First-principles data

According to r2SCAN meta-GGA, an O atom (bonded to 1 In, 2 Ga and 1 Zn; 2.73 Å from the defect) at an O vacancy holding two H (charge 0; as two H on metals; the missing O was bonded to 2 In, 1 Ga and 1 Zn; nearest metals Ga at 1.7 Å, Zn at 2.0 Å, In at 2.2 Å, In at 2.6 Å and Zn at 3.3 Å) in amorphous InGaZnO4 (cooled at 3 K/ps) (remark: such values missed their lab check; a learned potential made the glass; the sign means little, as η is near 1) has a ¹⁷O quadrupole coupling C_Q (eQV_zz/h) of -2.39 MHz and an asymmetry parameter η of the electric field gradient tensor of 0.96.